Computed values

NaNbN2 (Cm)
functional: HSE
calculated band gap: 2.35 eV

SrZnSi (P6_3/mmc)
functional: r²SCAN
volume: 23.8 Å³ per atom